Calculations on Si replacing As in Ca3Ge2As4 (P2_1/c, no. 14) (Wyckoff position 4e (0.49, 0.2, 0.77), at the chemical potential limit most favorable to the defect) with r2SCAN with HSE06 band edges yield a ΔEf(q = +1) with the Fermi energy at the VBM of 2.20 eV, a ΔEf(q = 0) with the Fermi energy at the VBM of 1.67 eV and a ΔEf(q = -1) with the Fermi energy at the VBM of 1.94 eV.

With r2SCAN with HSE06 band edges, we obtain for F on Se's site in Cu2BeSiSe4 (I-42m) (in the growth that favours it most) a ΔEf(q = +1) with the Fermi energy at the VBM of 1.54 eV, a ΔEf(q = -1) with the Fermi energy at the VBM of 2.52 eV, a ΔEf(q = -2) with the Fermi energy at the VBM of 4.50 eV and a ΔEf(q = -3) with the Fermi energy at the VBM of 6.58 eV.